First-principles data

Within rev-vdW-DF2, CH2OH on MeCp-covered Ru(0001) (MeCp coverage 1.9 nm⁻²) (slab area 1.59 × 10⁻¹⁴ cm² per cell) is found to have a Bader net charge Q_ads of -0.30 e, a ΔΦ (after minus before adsorption) of -0.08 eV and a highest harmonic wavenumber of the adsorbate of 3485 cm^-1.